Computed values

Formula, Space group, Method, Incompressibility [GPa]
Sr2Pt3ZnSi4, P-4m2, r2SCAN meta-GGA, 117